DFT results

formula  system  theory  remark  minimum energy thermochemically required for the reaction at 0 K [eV]
electron-induced cleavage of a free AlCl3(NH3) molecule into neutral AlCl3, the NH3⁺ fragment ion and 2 outgoing electrons  -  ωB97M-V//ωB97X-D3(BJ)  not checked against measurements  11.68
gas-phase ion-pair formation e⁻ + SiH(NMe2)2 → SiH(NMe2)⁺ + NMe2⁻ + e⁻  -  B2GP-PLYP-D3(BJ)//ωB97X-D3(BJ)  not checked against measurements  9.69
gas-phase electron-impact dissociative ionization SiH3I + e⁻ → I⁺ + SiH3 + 2e⁻  -  CCSD(T)//ωB97X-D3(BJ)  not checked against measurements  13.32
gas-phase dissociative electron attachment e⁻ + ZnMeCl → ZnCl⁻ + CH3  -  B2GP-PLYP-D3(BJ)//ωB97X-D3(BJ)  not checked against measurements  1.02
dissociative (e,2e) reaction of gas-phase RuH yielding Ru⁺ and atomic H  -  ωB97M-V//ωB97X-D3(BJ)  not checked against measurements; includes a large, rough spin-orbit shift; an atom's spin-orbit lowering may be too small  9.62
gas-phase ion-pair formation e⁻ + GeMe2(vinyl) → GeMe2⁺ + C2H3⁻ + e⁻  -  CCSD(T)//ωB97X-D3(BJ)  not checked against measurements  9.77
gas-phase dissociative ionization e⁻ + AlMe2(SiCl3) → AlMe2⁺ + SiCl3 + 2 e⁻  -  CCSD(T)//ωB97X-D3(BJ)  not checked against measurements  9.41
gas-phase dissociative ionization e⁻ + Rh(hfac)(C2H4)2 → Rh(C2H4)2⁺ + hfac + 2 e⁻  hfac: hexafluoroacetylacetonato  B2GP-PLYP-D3(BJ)//ωB97X-D3(BJ)  not checked against measurements; a ground state's spin is unsure  11.24
gas-phase electron–WClBr4 collision process yielding the WBr4⁺ fragment ion, a neutral Cl atom and 2 free electrons  -  ωB97M-V//ωB97X-D3(BJ)  not checked against measurements  10.55
gas-phase ion-pair formation e⁻ + MgCp → Mg⁺ + Cp⁻ + e⁻  -  CCSD(T)//ωB97X-D3(BJ)  not checked against measurements  7.80
gas-phase dissociative electron attachment e⁻ + MgMe(OH) → MgMe⁻ + OH  -  PBE0-D3(BJ)//ωB97X-D3(BJ)  not checked against measurements  3.67
gas-phase dissociative attachment (e + IrCl2(NH2) → NH2⁻ + IrCl2)  -  PBE0-D3(BJ)//ωB97X-D3(BJ)  not checked against measurements  2.16